r²SCAN gives an O atom (bonded to 2 In and 1 Ga; 2.98 Å from the defect) at interstitial H (charge -1; as H on metal; nearest metals Ga at 1.5 Å, In at 2.5 Å, Ga at 2.6 Å, Ga at 3.1 Å and In at 3.4 Å) in amorphous In-Ga oxide (In:Ga = 2:1) (remark: not checked against measurements; a learned potential made the glass; usually not the lowest form at this charge; includes a lasting rearrangement of the glass; without the cell's charged background, about 0.2 eV higher per unit of positive charge; with the core hole its sign may differ) an O 1s BE shift (initial state only) vs. mean O BE of the defect-free film of -0.03 eV and an initial-state oxygen 1s core-electron binding energy minus that of the same atom without the defect of 0.35 eV.

r2SCAN+rVV10 gives an unsupported 5-cation-layer Hf<sub>0.5</sub>Zr<sub>0.5</sub>O<sub>2</sub> (111) slab cleaved from the centrosymmetric orthorhombic Pbcn phase (hkl referred to a 4.9×5.7×5.2 Å cell, Hf/Zr alternating planes, in-plane cell optimized but areas taken as cut, clean surfaces) (remark: not checked against measurements; the film left that phase as it relaxed, and what it became depends on the search) an average surface M–O_3c bond length of 2.13 Å, a Bader partial charge averaged over surface oxygen atoms bridging 3 cations of -1.32 e, an average surface M–O_4c bond length of 2.17 Å and a Bader partial charge averaged over surface oxygen atoms bridging 4 cations of -1.35 e.

RPBE//r2SCAN+rVV10 predicts that the reaction In-O-H* + SiH3(NiPr2) → In-O-SiH3* + HNiPr2 (next cycle's ligand exchange; following O-H* + InMe3 → O-InMe2* + CH4 and then O-InMe2* + H2O → O-InMe(OH)* + CH4 and then O-InMe(OH)* + H2O → O-In(OH)2* + CH4; the grafted In is bonded to one O and one OH of the surface) on (101) face of α-cristobalite (SiO<sub>2</sub>) bearing 4.9 single silanols (≡Si–OH) per square nanometre (computational cell spanning 1.63 nm^2) (remark: r2SCAN+rVV10 missed its lab check on barriers; a barrierless path may exist; a lower path may exist; the starting surface has a lower form) has a transition-state energy above the adsorbed reactants of 0.19 eV and a barrier height measured from the separated reactants of 0.93 eV.

HSE predicts that O<sub>i</sub>–Ta<sub>Zr</sub> in monoclinic ZrO<sub>2</sub> (P2<sub>1</sub>/c) (charge 0, spin 1/2, about C1 symmetry, nucleus: Zr with 8 O at 2.08 to 2.36 Å, 2.11 Å from the atom with the most spin) (remark: this charge is never the stable one) has a quadrupole interaction constant eQV_zz/h for zirconium-91 of 26.3 MHz, an asymmetry of the EFG tensor of 0.15, a spin-up minus spin-down electron count in the atom's Voronoi cell of -0.018 electrons, an integrated s spin density inside the atomic PAW sphere of -0.003 electrons, a site-projected net spin of p character (PAW sphere) of -0.001 electrons and a N<sub>d</sub>↑ − N<sub>d</sub>↓ in the atom's PAW sphere of -0.014 electrons.

r²SCAN gives a Zn atom (bonded to 4 O; 2.84 Å from the defect) at an O vacancy holding two H (charge +2; as one H on metal and a hydroxyl; the missing O was bonded to 2 In and 2 Zn; nearest metals Zn at 1.9 Å, In at 2.4 Å, Zn at 2.7 Å, In at 2.7 Å and Zn at 3.1 Å) in amorphous indium zinc oxide with an atomic In:Zn ratio of 1:2 (remark: such values missed their lab check; a learned potential made the glass) a nuclear quadrupole coupling constant C_Q of ⁶⁷Zn of 19.4 MHz and an asymmetry η<sub>Q</sub> of the quadrupole coupling tensor of 0.40.

rev-vdW-DF2 gives CHNH<sub>2</sub>(ads) → CNH<sub>2</sub>(ads) + H(ads) on Si-terminated Mo<sub>5</sub>Si<sub>3</sub>(110) (remark: not checked against measurements) a ΔE<sub>rxn</sub> (species adsorbed separately) of -0.44 eV.

r2SCAN+rVV10 gives a shorted capacitor of polar (Pca21) Hf0.5Zr0.5O2 (111) between Ir(111) electrodes (6 cation planes thick, ordered alloy, fcc Ir strained to fit the film, abrupt single-domain model, polarization counted from cubic fluorite, with 1/2 O removed for each outermost cation at its top interface, polarized toward the top interface, at the interface that the polarization points toward) (remark: not checked against measurements) a N<sub>contacts</sub>/A for Zr(film)–Ir(electrode) of 15.5 per nm², a d<sub>min</sub>(Zr_film–Ir_electrode) of 2.69 Å and an average contact length d<sub>avg</sub> from zirconium in the film to iridium in the electrode of 3.07 Å.

LAK with a full core hole on r2SCAN geometries predicts that an O atom (neighbours Ga at 1.75 Å (which has 3 O), Zn at 1.98 Å (4 O), In at 2.25 Å (6 O); 3.41 Å from the defect) at an O vacancy (charge +2; the missing O was bonded to 2 In and 1 Ga; nearest metals Ga at 2.4 Å, In at 2.4 Å, In at 2.4 Å, Zn at 3.0 Å and In at 3.6 Å) in a-In–Ga–Zn–O with cation ratio In:Ga:Zn = 1:2:1 (remark: such values missed their lab check; a learned potential made the glass) has a shift in the O K-edge absorption threshold with respect to the same atom without the defect of -1.91 eV and an O K-edge NEXAFS centroid shift referenced to the same atom without the defect of 0.06 eV.

rev-vdW-DF2//r2SCAN+rVV10 predicts that the reaction Si* + F* + CF3COOH(g) → Si(CF3COO)* + HF(g) at a top Si atom (originally bonded to 3 N and 1 F) on β-Si<sub>3</sub>N<sub>4</sub>(0001) facet functionalized with F at 6.0/nm² and NH at 6.0/nm² (in-plane supercell area: 1.50 nm2) (remark: not checked against measurements) has a ΔE of ligand uptake of 0.43 eV.

PBE0-D3(BJ)/SMD//B3LYP-D4 gives HF-induced Si-Cl cleavage in Si(SiH<sub>3</sub>)<sub>3</sub>-Cl (halogen-etched Si cluster model, aqueous) (1 M etchant, no further explicit water, direct path not via an adduct) (remark: this method missed its lab check) a free energy of the pre-reaction complex with respect to the isolated reactants at 25 °C of 20.6 kJ mol⁻¹, an activation free energy with respect to the isolated reactants at 25 °C (Si–Cl scission with Si–F formation and H transfer) of 156.4 kJ mol⁻¹ and a G(product complex) − G(separated reactants) at 25 °C of 16.3 kJ mol⁻¹.

ωB97M-V/SMD//B3LYP-D4 predicts that the aqueous cleavage of the Si-B bond of SiH2(OH)-BH3⁻ (a cluster model of boron-doped silicon) by water (helped by H3PO4) (direct mechanism with no adduct intermediate, 3 additional explicit waters, etchant concentration 1 mol/L) (remark: this method missed its lab check) has a gas-phase electronic term ΔE‡_gas of the Gibbs energy of activation at 25 °C of -112.4 kJ mol⁻¹, a continuum solvation contribution to the Gibbs energy of activation at 25 °C of 134.3 kJ mol⁻¹, a zero-point energy contribution to the Gibbs free energy of activation at 25 °C of 5.6 kJ mol⁻¹, a finite-temperature enthalpy correction to the Gibbs free energy barrier (without ZPVE) at 25 °C of -2.6 kJ mol⁻¹ and an entropic component of the activation free energy (−TΔS, 25 °C) of 54.9 kJ mol⁻¹.

optB88-vdW//rev-vdW-DF2 gives the reaction SiClCH3* → SiCH3* + Cl* on Mo/Si-terminated tetragonal MoSi2(110) (remark: not checked against measurements) a ΔE<sub>rxn</sub> (species adsorbed separately) of -0.32 eV.